hydroxylated α-cristobalite SiO₂(101) (4.9 OH/nm², single silanols), etch step (*O)3Si(CH3) + OH(g) → (*O)3Si(CH2•) + H2O(g) (OH• taking H), lateral cell size: 1.63 nm² / transition-state theory on HSE06-D3(BJ)//r2SCAN+rVV10 with a CCSD(T) cluster correction (remark: this method missed its lab check on barriers; a barrierless path may exist; semilocal DFT tends to lower or remove radicals' barriers) / log10(r/s⁻¹) for barrier crossing per vacant site from the gas at 1 Torr and 250 °C: 4.9 / log10(r/s⁻¹) for barrier crossing per vacant site from the gas at 1 Torr and 600 °C: 4.0 / base-10 logarithm of the first-order rate constant in s⁻¹ for reaction of the adsorbed reactant at 25 °C: 10.2 / base-10 logarithm of the first-order rate constant in s⁻¹ for reaction of the adsorbed reactant at 250 °C: 11.0 / base-10 logarithm of the first-order rate constant in s⁻¹ for reaction of the adsorbed reactant at 600 °C: 11.5